First-principles data

[DFT (r2SCAN)] InGaZnO4 in a low-density amorphous state at 5.53 g/cm³, H atom (of a hydroxyl; nearest O at 0.989 and 1.68 Å; its O has Ga at 1.91 Å (which has 4 O), In at 2.08 Å (5 O)) at interstitial H (charge +1; as a hydroxyl; nearest metals Ga at 2.4 Å, Ga at 2.5 Å, In at 2.7 Å, Ga at 2.8 Å and In at 3.5 Å) (remark: such values missed their lab check, which had only other elements; a learned potential made the glass): quadrupole coupling C_Q of ²H = 0.215 MHz, field-gradient asymmetry η = 0.11